First-principles data

According to PBEsol ΔSCF on r2SCAN geometries, a Hf atom (bonded to 5 O at 2.02 to 2.21 Å, 1 H at 2.14 Å and 1 N at 2.42 Å; bonded to the added H; 2.5 Å into the amorphous HfO2 from the electrode's outer plane) at interstitial H (1.6 Å into the amorphous HfO2 from the electrode's outer plane) in a stack of TiN(001)/a-HfO2/TiN(001) stack (remark: atoms' shifts narrowly missed their lab check; one small model of the interface; the stack has a lower, rebuilt form; includes a wider rearrangement of the stack; atoms move off their sites; a final state screened by an electron from the metal, up to 1 eV under the poorly screened one; the oxide's binding energies are probably too high) has a Fermi-referenced Hf 4f binding energy of the solid minus the vacuum-referenced value for HfF4 gas of -8.22 eV.
According to r2SCAN ΔSCF, a Hf atom (bonded to 6 O at 2.00 to 2.34 Å and 1 Cl at 2.62 Å; bonded to the added Cl; 2.9 Å into the orthorhombic Hf0.5Zr0.5O2 from the electrode's outer plane that the polarization points towards) at interstitial Cl (1.5 Å into the orthorhombic Hf0.5Zr0.5O2 from the electrode's outer plane that the polarization points towards) in a stack of o-phase Hf0.5Zr0.5O2 MIM stack (TiN(111) electrodes, O excess of 5.6 atoms nm⁻²) (remark: atoms' shifts narrowly missed their lab check; one small model of the interface; the oxide has a head-to-head domain wall; includes a wider rearrangement of the stack; atoms move off their sites; a final state screened by an electron from the metal, up to 1 eV under the poorly screened one; the oxide's binding energies are probably too high) has a Fermi-referenced Hf 4f binding energy of the solid minus the vacuum-referenced value for HfF4 gas of -8.24 eV.
At the LAK ΔSCF on r2SCAN geometries level, a Hf atom (bonded to 6 O at 2.02 to 2.21 Å and 1 H at 2.15 Å; bonded to the added H; 3.2 Å into the monoclinic HfO2(010) from the electrode's outer plane) at H on O's site (1.8 Å into the monoclinic HfO2(010) from the electrode's outer plane) in a stack of Mo(110)/m-HfO2(010)/Mo(110) MIM structure with 5.6 added oxygen atoms per nm² (remark: atoms' shifts narrowly missed their lab check; one small model of the interface; a final state screened by an electron from the metal, up to 1 eV under the poorly screened one; the oxide's binding energies are probably too high) shows a Fermi-referenced Hf 4f binding energy of the solid minus the vacuum-referenced value for HfF4 gas of -8.57 eV.
At the PBEsol ΔSCF on r2SCAN geometries level, a Hf atom (bonded to 4 O at 1.97 to 2.08 Å, 1 Pt at 2.67 Å and 1 N at 2.74 Å; bonded to the added N; 2.5 Å into the monoclinic HfO2(010) from the electrode's outer plane) at interstitial N (1.2 Å outside the electrode's outer plane) in a stack of Pt(111)-electrode/monoclinic HfO2(010)/Pt(111)-electrode structure (remark: atoms' shifts narrowly missed their lab check; one small model of the interface; the oxide's binding energies are probably too high) shows a Fermi-referenced Hf 4f binding energy of the solid minus the vacuum-referenced value for HfF4 gas of -9.23 eV.
At the PBEsol ΔSCF on r2SCAN geometries level, a Hf atom (bonded to 1 H at 2.00 Å and 5 O at 2.01 to 2.27 Å; bonded to the added H; 3.4 Å into the amorphous HfO2 from the electrode's outer plane) at interstitial H (1.8 Å into the amorphous HfO2 from the electrode's outer plane) in a stack of TaN(001)/a-HfO2/TaN(001) (+4.8 O/nm²) (remark: atoms' shifts narrowly missed their lab check; one small model of the interface; the stack has a lower, rebuilt form; a final state screened by an electron from the metal, up to 1 eV under the poorly screened one; the oxide's binding energies are probably too high) shows a Fermi-referenced Hf 4f binding energy of the solid minus the vacuum-referenced value for HfF4 gas of -8.15 eV.